* cubic AlO3Sr (space group Pm-3m, no. 221), applied [110]–[001] shear of +4.5%: WC (remark: without LO-TO splitting) highest zone-center phonon frequency 673 cm⁻¹
* trigonal ordered K0.5Na0.5ZnSb (space group P-3m1, no. 164): r²SCAN mean electron effective mass 0.09 electron masses
* hexagonal FHLa2Se2 (space group P-6m2, no. 187): SCAN mean electron effective mass 0.42 electron masses
* orthorhombic AgAl2BaZn (space group Imm2, no. 44): PBEsol (remark: without LO-TO splitting) highest zone-center phonon frequency 300 cm⁻¹
* triclinic ordered Cs0.75Rb0.25AsH (space group P1, no. 1), external pressure of 3 GPa: r²SCAN volume 23.9 Å³ per atom
* trigonal GeSi2 (space group P-3m1, no. 164): r²SCAN volume 20.9 Å³ per atom
* BaAu2HfSe3S (space group P1), on the lattice of BaAg2HfSe3S: BEEF-vdW calculated band gap 0.70 eV
* rhombohedral HfMgO6Y2 (space group R3, no. 146): HSE06 volume 12.7 Å³ per atom